crystal  space group  system  theory  density of states within about 0.4 eV of the Fermi level [states/eV per atom]
InB4N4P  No. 160  N_P[0] center, 40 atoms per supercell  r²SCAN+rVV10  0.119
CaLaPd2As2  No. 164  v_Pd[0] center, 24 atoms per supercell  DFT (PBEsol)  0.373